Task: estimate the optB88-vdW//rev-vdW-DF2 result for the reaction AlH3(N(CH3)3)* → AlH3* + N(CH3)3* on Al-terminated RuAl(100) precovered with 1.9 dmbd per nm² (1.61 nm² cell, dmbd: 2,3-dimethylbutadiene) (remark: the same calculation in rev-vdW-DF2 missed its lab check on clean surfaces' barriers; only an estimate, as no saddle converged).
Answer: activation energy from the adsorbed reactant 1.08 eV and E$_{TS}$ − E(gas-phase reactant) -1.04 eV

Task: estimate the optB88-vdW//rev-vdW-DF2 result for Hf(CH$_{3}$O)(CH$_{3}$)(a) → Hf(CH$_{3}$O)(a) + CH$_{3}$(a), HfN(100), Hf/N termination (remark: the same calculation in rev-vdW-DF2 missed its lab check).
Answer: activation energy from the adsorbed reactant 1.44 eV

Q: What does RPBE//rev-vdW-DF2 give for H atom transfer from adsorbed AlH$_{2}$Cl to the Al-terminated Ni$_{2}$Al$_{3}$(10$\bar{1}$1) surface, leaving AlHCl*?
A: The activation energy from the adsorbed reactant is 0.30 eV and the E$_{TS}$ − E(gas-phase reactant) is -1.50 eV.

Q: What does r²SCAN+rVV10//rev-vdW-DF2 give for the reaction CH3NH2* → CH3* + NH2* on Si/Ti-terminated Ti5Si3(0001) (remark: the same calculation in rev-vdW-DF2 missed its lab check; run without spin, with rev-vdW-DF2's change with spin added; the program warned about an electronic state)?
A: The activation energy from the adsorbed reactant is 1.33 eV and the E$_{TS}$ − E(gas-phase reactant) is -0.19 eV.